DFT results

(110) face of InAs with no preadsorbed species, etch step CHF3(g) → CHF2 (on 1 As) + F (on 1 In) (CHF3 breaking its C-F bond), simulation cell of 1.57 nm² / r2SCAN+rVV10 (remark: charges from the smooth valence density) / Bader effective charge of the reacting In atom at the reaction's saddle point: 0.97 e / Bader effective charge of the reacting C atom at the reaction's saddle point: 1.54 e / Bader effective charge of the reacting F atom at the reaction's saddle point: -0.70 e